Crystal & Space group & Case & Method & Remark & Result \\
\hline
interstitial O near the a-HfO$_{2}$/a-In$_{2}$O$_{3}$ interface & - & 1.1 Å into the amorphous In2O3 from interface 2, bonded to 2 In + 1 O at charge +2, bonded to 1 Hf + 3 In at charge -2 & r2SCAN meta-GGA & one site in one model; the glass itself may hold the carrier; includes a wider rearrangement of the stack; the defect moves or rebonds away from this site; not converged with the cell's size; the same calculation in HSE06 missed its lab check & (0/-2) charge transition level above the VBM of amorphous In$_{2}$O$_{3}$ 1.02 eV \\
otherwise adsorbate-free Ge(001)-(2×1) & - & reaction GeH2* → GeH* + H* (decomposition of an adsorbed fragment; the group's H moves to a surface Ge atom that is bonded to its site) bridging neighbouring atoms of two dimers in one row (Ge and Ge), A = 2.56 nm² per surface cell & RPBE//r2SCAN+rVV10 & r2SCAN+rVV10 missed its lab check on barriers; other bonds change too; the surface rearranged as it relaxed & activation energy barrier (E$_{a}$) 0.41 eV; backward reaction barrier 0.74 eV \\
non-crystalline Ga-Zn oxide of metal composition Ga:Zn = 5:1 & - & O atom (bonded to 2 Ga and 1 Zn; 2.66 Å from the defect) at an O vacancy holding one H (charge -1; as H on metal; the missing O was bonded to 3 Ga; nearest metals Ga at 1.9 Å, Ga at 2.0 Å, Ga at 2.5 Å, Ga at 2.9 Å and Zn at 3.0 Å) & r2SCAN meta-GGA & not checked against measurements; a learned potential made the glass; metals trap two of the electrons; includes a lasting rearrangement of the glass; without the cell's charged background, about 0.2 eV higher per unit of positive charge; with the core hole its sign may differ & O 1s binding energy shift in the initial-state approximation, relative to the O mean in the pristine film -0.37 eV; O 1s BE shift (initial state only, same atom, defective minus pristine) -0.10 eV \\
a-InGaZnO$_{4}$ (cooling rate 270 K/ps) & - & O atom (bonded to 1 In, 2 Ga and 1 Zn; to 2 In and 1 Ga without the defect; 2.57 Å from the defect) at an O vacancy with one H 3.6 Å away (charge -1; as H on metal; the missing O was bonded to 2 In and 1 Ga; the metals nearest to the vacant site are Zn at 1.5 Å, In at 1.9 Å, Zn at 2.1 Å, Zn at 2.6 Å and Ga at 3.0 Å) & r2SCAN meta-GGA & such values missed their lab check; a learned potential made the glass; metals trap two of the electrons, and in HSE06 such forms are almost never as stable as charge +1; includes a lasting rearrangement of the glass & oxygen-17 quadrupolar coupling C_Q -1.77 MHz; quadrupolar asymmetry 0.80 \\
wurtzite GaN & P6$_{3}$mc & Al$_\text{Ga}$-Zn$_\text{Ga}$ complex, charge 0, spin 1/2, about C1 symmetry, nucleus: Al with 4 N at 1.86 to 1.91 Å, part of the defect, 3.83 Å from the atom with the most spin & PBEsol on HSE06 geometries & - & ²⁷Al C$_{Q}$ -2.72 MHz; ∫(ρ↑ − ρ↓) dV over the atom's Voronoi cell 0.000 electrons \\
solution-phase equilibrium C$_{6}$H$_{8}$N$_{3}$O$_{2}$⁻ + [Cu(H$_{2}$O)$_{6}$]²⁺ ⇌ [Cu(C$_{6}$H$_{8}$N$_{3}$O$_{2}$)(H$_{2}$O)$_{4}$]⁺ + 2 H$_{2}$O (solvent: water) & - & ligand, in any protonation state: L-histidinate & ωB97M-V/SMD//B3LYP-D4 with no outer waters & this method missed its lab check; the method's mean absolute error on like measurements is 9.3 log units & log10 of the stability constant at 25 °C 21.3; standard reaction Gibbs energy at 25 °C -121.6 kJ/mol \\
α-cristobalite SiO$_{2}$(101) with 4.9 Q³ silanols/nm² & - & C atom (bonded to 3 H and C; one of 3 alike) of intact adsorbed Y(EtCp)3, at a coverage of 0.61/nm² & r2SCAN on r2SCAN+rVV10 geometries & - & Bader atomic charge q(C) in the electronic ground state -0.04 e; Q$_{Bader}$ of C (final state, incl. core-hole charge) -1.08 e; gain in QTAIM electron population of the adsorbate due to the core hole (exaggerates the charge transfer) 0.06; initial-state C 1s CLS range over like atoms (max − min) 0.21 eV \\
Br-doped 2H-WSe$_{2}$ (P63/mmc) with 1.56% of Se sites substituted (5.0×10²⁰ cm⁻³) & - & bulk layered material, ordered neutral dopants, lattice constants fixed at pristine r2SCAN+rVV10 values, SOC neglected & LAK on r2SCAN+rVV10 geometries & not checked against measurements & E$_{F}$ − E$_{C}$ (undoped host with the same number of electrons in jellium) 0.134 eV \\
the reaction TaNI3* → TaI3* + N* on N-terminated ε-TaN(10-11) & - & - & harmonic transition-state theory on RPBE//rev-vdW-DF2 & - & log10 k$_{f}$(200 °C) in s⁻¹ -15.4; log10 k$_{f}$(300 °C) in s⁻¹ -10.5; log10 k$_{f}$(400 °C) in s⁻¹ -7.0; 300 °C reverse rate constant per site at unit coverages, log10(k/s⁻¹) -3.2 \\
TS3 (SiF$_{3}$-N(CH$_{3}$)SiH$_{3}$ + H$_{3}$PO$_{4}$, Si–N cleavage path, SiCN cluster model, aq.) & - & 3 further explicit waters, etchant at 1 mol/L, associative path; at this point: Si-O forms & B3LYP-D4/C-PCM & - & r(Si–N_leaving) 1.918 Å; magnitude of the imaginary frequency ν‡ 77 cm^-1; Si-O distance (forming bond) 2.874 Å; angle between the forming bond and the leaving-group bond 70 deg \\
Re & P6$_{3}$/mmc & freestanding 0.22 nm thick membrane with (0001) surface orientation, made, 1 monolayer & PBEsol on rescaled r2SCAN geometries & this method missed its lab check on elements' work functions; the relaxation wasn't fully converged & work function 5.80 eV \\
an extra Zr atom in amorphous W50Si20N30 & - & relaxed from the largest voids, mean over sites & PBEsol on r2SCAN geometries & not checked against measurements; a learned potential made the glass; the glass settled further at some sites & dissolution energy relative to bulk Zr -1.42 eV \\
zinc-blende GaAs & - & S$_\text{As}$-V$_\text{As}$ complex, μ$_{tot}$(q = +2) = 0 μB, μ$_{tot}$(q = +1) = 1 μB & HISS & one charge is never the lowest (negative U); the pair isn't bound at some charges; such values missed their lab check & Franck–Condon shift d$_{FC}$ in charge state +2, from the geometry of charge state +1 0.58 eV; Franck–Condon shift d$_{FC}$ in charge state +1, from the geometry of charge state +2 0.60 eV \\
ZrSi$_{2}$ & Cmcm & (100) surface plane, C49 structure, axes c < a < b, 16.6 Å slab relaxed in the 1×1 cell, cut through an atomic plane whose atoms are split between the two faces, 1 Zr + 1 Si per cell outermost on one face and 1 Zr + 3 Si per cell on the other, face with 1 Zr + 3 Si per cell outermost, Si atom 0.99 Å below the outermost atom & r2SCAN meta-GGA & r2SCAN probably overstates the clean faces' magnetism & out-of-plane displacement Δz from the bulk site (positive outward) 1.13 Å; lateral displacement relative to the bulk-terminated position 2.22 Å; Bader charge -0.12 e; nearest-neighbour Si-Si distance 2.399 Å; local magnetic moment 0.00 μ_B \\
O vacancy with 2 N in place of 2 O beside it near the interface of orthorhombic HfO2(100) on amorphous SiO2 & - & within orthorhombic-phase HfO$_{2}$ at a distance of 0.3 Å from interface 1 & r2SCAN meta-GGA & one site in one model; the defect moves or rebonds away from this site; includes a wider rearrangement of the stack; not checked against measurements & passivation reaction energy (negative if exothermic) exchanging atoms with N2 molecules and O2 molecules (Fermi level at mid-gap of orthorhombic HfO2) 5.00 eV \\
the gas-phase ligand exchange Rh(MeCp)(chd) + AlCl3 → Rh(chd)Cl + Al(MeCp)Cl2 & - & chd: 1,3-cyclohexadiene & transition-state theory with Eckart tunneling on PBE0-D3(BJ)//ωB97X-D3(BJ) & not checked against measurements; in ωB97M-V at 300 °C it's limited by the products' separation, so only an upper bound; one step's saddle wasn't found in DFT; overstated, as the saddle lies below the reactants & log10 of the high-pressure-limit rate constant (cm³ molecule⁻¹ s⁻¹) at 100 °C -26.4; log10 of the high-pressure-limit rate constant (cm³ molecule⁻¹ s⁻¹) at 200 °C -22.6; log10 of the high-pressure-limit rate constant (cm³ molecule⁻¹ s⁻¹) at 300 °C -20.1; log10 of the high-pressure-limit rate constant (cm³ molecule⁻¹ s⁻¹) at 400 °C -18.4 \\
4H-SiC & - & Ir$_\text{C}$ center, 4H, C(k) site, q = -1, off-center Ir, no phonon-carrier scattering, n$_{def}$ = 1×10²⁰ cm⁻³ & PBEsol (partly with r2SCAN force constants) + T-matrix and Boltzmann transport & the same calculation in r2SCAN missed its lab check on dopants that give free carriers; the defect's scattering is probably a little low; from a small supercell, whose images affect the defect strongly & lattice thermal conductivity perpendicular to the c axis at 300 K 108 W/(m K); lattice thermal conductivity along the c axis at 300 K 99.0 W/(m K) \\
theta-Al2O3 & C2/m & F on O's site next to N on O's site, charge +1, spin 1/2, on the O site with 3 Al at a mean 1.83 Å and the O site with 3 Al at a mean 1.79 Å, about C1 symmetry, nucleus: N with 3 Al at 1.83 to 1.88 Å, part of the defect and with the most spin & DD-PBE0 on HSE06 geometries & - & ¹⁴N isotropic hyperfine coupling constant 26.0 MHz; ¹⁴N anisotropic hyperfine constant b (A∥ = a + 2b) 40.4 MHz; quadrupolar coupling constant C$_{Q}$ for nitrogen-14 5.62 MHz; ∫(ρ↑ − ρ↓) dV over the atom's Voronoi cell 0.867 electrons \\
non-crystalline Ga-Zn oxide of metal composition Ga:Zn = 2:1 & - & Ga atom (bonded to 4 O at 1.82 to 1.88 Å) (the highest in coupling of 4 such), defect-free quenched configuration #3 & LAK on r2SCAN geometries & such values missed their lab check; a learned potential made the glass & ⁷¹Ga C_Q 18.8 MHz \\
inward diffusion of F at the Mo(111) surface & - & 1.9 F atoms/nm², from its most stable site on the surface to that up to 2.15 Å deep & rev-vdW-DF2 + harmonic transition-state theory & not checked against measurements & log10 of the rate coefficient in 1/s at 200 °C -48.8; log10 of the rate coefficient in 1/s at 300 °C -38.1; log10 of the rate coefficient in 1/s at 400 °C -30.6 \\
Ni(EtCp)2 adsorbed on Ni/Si-terminated NiSi(111) precovered with 1.3 (EtCp) per nm² & - & 1.54 nm² cell & rev-vdW-DF2 & - & net atoms-in-molecules (AIM) charge of the adsorbate -1.05 e; adsorbate-induced work function change 0.05 eV; highest adsorbate normal-mode frequency (harmonic approximation) 3148 cm^-1 \\
(0001) surface of AlN with three fluorine atoms for every four outermost aluminum atoms & - & intact adsorbed AlMe3, at a coverage of 1.00/nm² & r2SCAN on r2SCAN+rVV10 geometries & the slab has an unscreened polarization field; a bond of the surface opens & vacuum level with the adsorbate relative to that of the adsorbate-free surface 0.28 eV \\
beta-Si$_{3}$N$_{4}$ (0001) (clean surface) & - & surface Si atom (bonded to 3 N and H; 0.4 Å below the adsorbate-free surface's top heavy atom; one of 3 alike) beside intact adsorbed trisilylamine, at a coverage of 0.67/nm² & r2SCAN on r2SCAN+rVV10 geometries & the surface is metastable, as it has a lower form; at best metastable, as a reacted form is lower & Bader atomic charge q(Si) in the electronic ground state 2.95 e; Q$_{Bader}$ of Si (final state, incl. core-hole charge) 2.72 e \\
single layer of WSe$_{2}$ & - & one impact of a neutral 25 eV Ar atom, 0° incidence (along the surface normal), flight line 0.51 Å from Se at the top and 1.48 Å from W 1.7 Å beneath the top, slab temperature 0 K, depth = distance below the highest host atom, negative if above & r2SCAN molecular dynamics & one trajectory, not a mean & instantaneous penetration depth of the projectile at 1.2 fs -3.82 Å; instantaneous penetration depth of the projectile at 7.1 fs -3.17 Å; instantaneous penetration depth of the projectile at 13 fs -2.52 Å; instantaneous penetration depth of the projectile at 19.3 fs -1.88 Å; instantaneous penetration depth of the projectile at 27.1 fs -1.30 Å; instantaneous penetration depth of the projectile at 28.8 fs -1.25 Å \\
the reaction cyclo[CH2CH2CHCHCH2CHCHCH]* → cyclo[CCH2CH2CHCHCHCH2CH]* + H* on Ir(100) & - & - & optB88-vdW//rev-vdW-DF2 & the same calculation in rev-vdW-DF2 missed its lab check & E$_{a}$ from the adsorbed reactant 0.70 eV \\
monoclinic ZrO$_{2}$ & P2$_{1}$/c & Sr$_\text{Zr}$ center, spin-polarized, total moment 2 μB at charge state +2 and 1 μB at charge state +1, not the lowest-energy structure but a metastable one at charge state +1 & HSE06 + one-dimensional multiphonon theory & the same atoms are lower as another defect; the host also self-traps holes; from an extrapolated curve; such values missed their lab check badly, and real capture can be far faster & direct nonradiative multiphonon hole capture cross section at T = 300 K, initial charge state +1 2.4e-18 cm²; direct nonradiative multiphonon hole capture cross section at T = 150 K, initial charge state +1 6.6e-20 cm²; direct nonradiative multiphonon hole capture cross section at T = 450 K, initial charge state +1 1.4e-17 cm²; C$_{p}$ (300 K, direct multiphonon capture, defect charge q = +1 before capture) 1.5e-11 cm³/s; E$_{a}$ of the hole-capture cross-section σ$_{p}$(T) around 300 K (initial charge state q = +1) 0.13 eV \\
sphalerite-type CdTe & - & As$_\text{Te}$-P$_\text{Te}$ complex, charge +1, Cs symmetry, local vibrational mode: the 2nd highest of 4 & r2SCAN meta-GGA & - & KE(defect P)/KE(mode) 0.87; squared amplitude of the normalised mass-weighted eigenvector on a Cd atom 2.59 Å from the defect P, larger of 2 such values 0.04; squared amplitude of the normalised mass-weighted eigenvector on a Cd atom 2.59 Å from the defect P, smaller of 2 such values 0.04; fraction of the mode's kinetic energy on one As atom 2.31 Å from the defect P atom 0.03; displacement angle θ relative to ⟨110⟩ (defect P) 0 deg \\
In-doped Σ13 (31-40)[0001] symmetric tilt grain boundary in hcp Ru & - & solute on the Ru site 0.6 Å away from the interface plane, boundary area of 0.83 nm² per solute atom & r2SCAN meta-GGA & this method missed its lab check & segregation energy from substitutional solution in bulk ruthenium (negative when the solute is bound) -0.47 eV \\
non-crystalline In-Zn oxide of metal composition In:Zn = 2:1 & - & O atom (bonded to 3 In and 1 Zn; 3.53 Å from the defect) at interstitial H (charge -1; as a hydroxyl; nearest metals Zn at 2.3 Å, Zn at 2.4 Å, Zn at 2.7 Å, In at 2.7 Å and In at 3.0 Å) & r2SCAN meta-GGA & such values missed their lab check; a learned potential made the glass; it may ionize in a larger cell; metals trap two of the electrons, and in HSE06 such forms are almost never as stable as charge +1 & oxygen-17 quadrupolar coupling C_Q 2.89 MHz; quadrupolar asymmetry 0.73 \\
clean GaAs(001)-c(4×4)β, strained by −3.0% in its plane & - & neutral P atom on As's site, A = 1.20 nm² per surface cell & rev-vdW-DF2//r2SCAN+rVV10 & r2SCAN+rVV10 missed its lab check & segregation energy from layer 8 to the surface layer, negative if favorable 0.47 eV; segregation energy from the eighth atomic layer to the second atomic layer (a fourfold site next to two anions) (negative if favourable) 0.12 eV; segregation energy from the eighth atomic layer to the second atomic layer (a threefold site next to one anion) (negative if favourable) 0.30 eV; energy change on moving the substituent from the eighth atomic layer to the fourth (negative if favourable) -0.08 eV; segregation energy from the eighth atomic layer to the sixth atomic layer (negative if favourable) 0.01 eV \\
reaction CoCp2(g) + Si2H6(g) → CoSi2(s) + 5 C2H2(g) + 3 H2(g) & - & - & ωB97M-V with measured sublimation enthalpies and rev-vdW-DF2's formation energy of the solid & this method missed its lab check & heat of reaction at 298 K (ΔH) 6.84 eV \\
C & Fd-3m & Co on C's site, charge -2, 3 unpaired electrons, no free-carrier scattering, 1e20 defects/cm³ & PBEsol (partly with r2SCAN force constants) + T-matrix and Boltzmann transport & the same calculation in r2SCAN missed its lab check on dopants that give free carriers; leaves out scattering by the defect's spin or reorientation; from a small supercell, whose images affect the defect strongly & average inverse relaxation time for phonon-defect scattering at 4 THz 1.5 ns⁻¹; average inverse relaxation time for phonon-defect scattering at 6 THz 23 ns⁻¹; average inverse relaxation time for phonon-defect scattering at 8 THz 690 ns⁻¹; average inverse relaxation time for phonon-defect scattering at 12 THz 69 ns⁻¹; average inverse relaxation time for phonon-defect scattering at 16 THz 140 ns⁻¹; average inverse relaxation time for phonon-defect scattering at 24 THz 110 ns⁻¹ \\